First-principles data

r²SCAN run on Ga7Au4Mg3 in #12 finished: Au 5d orbital occupancy per atom = 9.6, barycentre of the filled part of the Au 5d band referenced to the Fermi energy = -5.58 eV, Ga 4s orbital occupancy per atom = 1.3, barycentre of the filled part of the Ga 4s band referenced to the Fermi energy = -6.46 eV, Ga 4p orbital occupancy per atom = 2.4, barycentre of the filled part of the Ga 4p band referenced to the Fermi energy = -4.03 eV